Computed values

According to AM05+SOC, IrZn2 (space group Fm-3m) has a mean density of states in a window of roughly ±0.2 eV centred on E_F of 0.451 states/eV per atom and a mean magnitude of the group velocity on the Fermi surface of 5.092 10⁵ m/s.

At the r2SCAN level, rhombohedral Mo2TaTiO6 (space group R3) (in the TiVMo2O6 lattice) shows a lowest zone-center optical phonon frequency (negative if imaginary) of -142.4 1/cm.

At the MS1 level, KCaAs (space group P4/nmm) shows an average volume per atom of 34.2 Å3/atom.

At the r2SCAN level, orthorhombic Al4Ni3Pt (space group Cmmm) shows an electron-phonon coupling strength λ of 0.372 and an electron mean free path λ (300 K) of 13.37 nm.

At the r2SCAN level, Fe2CrCSn (space group P4/mmm) (+1.5% uniaxial strain along [001]) shows a calculated band gap of 0.00 eV.

At the MACE-MPA-0 (machine-learned potential) level, trigonal In2CdNi9 (space group P-3m1) (remark: without LO-TO splitting) shows a highest optical phonon frequency at Γ of 237 1/cm.

According to PBEsol, hexagonal Al3AuAg2Zr3 (space group P-62m) (in the Zr3Rh2AuAl3 lattice) has a calculated band gap of 0.00 eV.

At the r2SCAN level, cubic SnPtMn2 (space group F-43m) (remark: not the ground state) shows a heat of formation of -0.24 eV/atom.

According to HSE06, tetragonal HgNiYGe2 (space group I-4m2) (biaxial ε_∥ = +2.25%, (001) plane) has a calculated band gap of 0.00 eV.

At the PBEsol level, cubic AgSc5S8 (space group F-43m) shows a heat of formation of -1.74 eV/atom.

At the LC-ωPBE level, NaSe (space group C2/m) shows an average volume per atom of 23.9 Å3/atom.

According to r2SCAN, tetragonal Sr2Se3 (space group I41md) (under 2 GPa) (remark: without LO-TO splitting) has a highest optical phonon frequency at Γ of 260 1/cm.

According to PET-OMat-S (machine-learned potential), half-Heusler CoZrAs (biaxial ε_∥ = +1.2%, (001) plane) has an average volume per atom of 16.8 Å3/atom.

According to PBEsol, CaLaCuGa (space group F-43m) has a calculated band gap of 0.00 eV.

According to PET-OMAD-S (machine-learned potential), In4Ga3N7 (space group R3m) has an average volume per atom of 13.7 Å3/atom.

At the LDA level, rhombohedral Ag3Pt5 (space group R-3m) (remark: doubtful: it includes the strain energy of another functional's geometry) shows a heat of formation of 0.00 eV/atom.